Al2O3 in R-3, rhombohedral, uniaxially strained by +1% along [0001] by MACE-MPA-0+D3(BJ) (machine-learned potential) → E(ε) − E(0) 0.834 meV atom⁻¹, longitudinal stress in uniaxial tension (+) or compression (−) 2.969 GPa
Mn6PtNiN2 in P4/mmm, +1.2% biaxial strain in the (001) plane by PET-OMat-S (machine-learned potential) → E(ε) − E(0) 2.354 meV atom⁻¹, mean biaxial stress (tension positive) 2.835 GPa
LaYTa2O8 in C2, monoclinic, -2.4% (100) biaxial strain, out-of-plane dimension fixed by SevenNet-l3i5 (machine-learned potential) → E(ε) − E(0) 16.04 meV atom⁻¹, mean biaxial stress (tension positive) -8.486 GPa
InGa5N6 in P3m1, trigonal, under biaxial strain of +1.5% in the (0001) plane by PET-OMat-S (machine-learned potential) → E(ε) − E(0) 5.814 meV atom⁻¹, mean biaxial stress (tension positive) 4.794 GPa
WO3 in Pbca, orthorhombic, uniaxial [001] strain of +2%, laterally clamped by PET-OMat-S (machine-learned potential) (remark: doubtful) → E(ε) − E(0) 4.959 meV atom⁻¹, longitudinal stress in uniaxial tension (+) or compression (−) 4.805 GPa
Ba2TiSnO6 in P4/mmm, tetragonal, -2.4% (100) biaxial strain, out-of-plane dimension fixed by DFT (PBE) → E(ε) − E(0) 19.20 meV atom⁻¹, mean biaxial stress (tension positive) -9.958 GPa
LiCaCu4 in Cmmm, orthorhombic, under biaxial strain of +1.5% in the (100) plane by MACE-MPA-0 (machine-learned potential) → E(ε) − E(0) 1.653 meV atom⁻¹, mean biaxial stress (tension positive) 1.093 GPa
InGa2Al3N6 in P3m1, trigonal, -2.4% (10-10) biaxial strain, out-of-plane dimension fixed by PET-OMat-S+D3(BJ) (machine-learned potential) → E(ε) − E(0) 18.81 meV atom⁻¹, mean biaxial stress (tension positive) -11.39 GPa
HfSnO4 in Cmmm, -1% biaxial strain in the (001) plane by DFT (r2SCAN) → E(ε) − E(0) 3.154 meV atom⁻¹, mean biaxial stress (tension positive) -3.843 GPa
HfZrO4 in Pmmn, orthorhombic, under biaxial strain of -1% in the (001) plane by DFT (PBEsol) → E(ε) − E(0) 4.414 meV atom⁻¹, mean biaxial stress (tension positive) -6.126 GPa
La2O2Se in P-3m1, -1% biaxial strain in the (0001) plane by DFT (PBE) → E(ε) − E(0) 2.265 meV atom⁻¹, mean biaxial stress (tension positive) -1.676 GPa
Ag2Cd in I4/mmm, tetragonal, under biaxial strain of +1.5% in the (001) plane by vdW-DF-cx (remark: doubtful) → E(ε) − E(0) 2.354 meV atom⁻¹
NbWMo3 in Fmm2, orthorhombic, under biaxial strain of -1% in the (001) plane by DFT (PBEsol) (remark: doubtful) → E(ε) − E(0) 4.678 meV atom⁻¹
SrCaZrTiO6 in P4/n, tetragonal, uniaxial [110] strain of +2.4%, laterally clamped by rigid-ion Morse (force field) → E(ε) − E(0) 5.853 meV atom⁻¹, longitudinal stress in uniaxial tension (+) or compression (−) 5.906 GPa
Ga3Al5As8 in P3m1, trigonal, under biaxial strain of -2.4% in the (11-20) plane by GFN1-xTB (tight binding) → E(ε) − E(0) 8.904 meV atom⁻¹, mean biaxial stress (tension positive) -2.465 GPa
Zn5Se2Te3 in R3m, rhombohedral, under biaxial strain of -1.2% in the (0001) plane by Stillinger-Weber (force field) → E(ε) − E(0) 3.529 meV atom⁻¹, mean biaxial stress (tension positive) -1.901 GPa
Sr2HfTiO6 in Pmm2, orthorhombic, +1.5% [010]/[100] shear strain by DFT (PBEsol) → E(ε) − E(0) 0.853 meV atom⁻¹, shear component of the stress tensor 1.411 GPa
cubic perovskite BaZrO3, uniaxial [111] strain of +2.4%, laterally clamped by PET-MAD-S 1.6 (machine-learned potential) → E(ε) − E(0) 6.815 meV atom⁻¹, longitudinal stress in uniaxial tension (+) or compression (−) 6.019 GPa
In2GaAlSb4 in P3m1, trigonal, under biaxial strain of -3.6% in the (11-20) plane by SevenNet-0 (machine-learned potential) → E(ε) − E(0) 15.19 meV atom⁻¹, mean biaxial stress (tension positive) -1.999 GPa
TaWMo2Se8 in Pmm2, orthorhombic, under biaxial strain of +1.2% in the (010) plane by PBE+D3(BJ) → E(ε) − E(0) 3.748 meV atom⁻¹, mean biaxial stress (tension positive) 2.516 GPa
cooperite (PtS), under biaxial strain of +0.75% in the (001) plane by PET-MAD-S 1.6 (machine-learned potential) → E(ε) − E(0) 0.882 meV atom⁻¹, mean biaxial stress (tension positive) 1.011 GPa
TaSbV2O10 in P4, tetragonal, +1.6% (001) biaxial strain, out-of-plane dimension fixed by PET-OMat-S+D3(BJ) (machine-learned potential) → E(ε) − E(0) 2.653 meV atom⁻¹, mean biaxial stress (tension positive) 2.250 GPa
Sb2SeTe2, sheet, -3% biaxial strain in its plane by DFT (LDA) → E(ε) − E(0) 15.37 meV atom⁻¹, avg. in-plane σ_2D (tension > 0) -2.907 N/m
YGaN2 in P3m1, trigonal, +2.4% (0001) biaxial strain, out-of-plane dimension fixed by LDA (VWN) (remark: doubtful: it includes the strain energy of another functional's geometry) → E(ε) − E(0) 29.45 meV atom⁻¹